First-principles data

1. YAlxLu1−xO3 (x = 0.25)/strontium titanate, (001) orientation, at the in-plane lattice constant of YAl0.25Lu0.75O3: a dielectric-dependent hybrid + spin-orbit coupling valence-band offset (YAl0.25Lu0.75O3 minus SrTiO3) -0.0319 eV, computed bandgap of YAl0.25Lu0.75O3 6.31 eV, computed bandgap of SrTiO3 3.38 eV
2. lead hafnate/KTaxNb1−xO3 (x = 0.75), (001) orientation, at the in-plane lattice constant of PbHfO3: a dielectric-dependent hybrid + spin-orbit coupling valence-band offset (PbHfO3 minus KTa0.75Nb0.25O3) 0.590 eV, computed bandgap of PbHfO3 3.48 eV, computed bandgap of KTa0.75Nb0.25O3 3.20 eV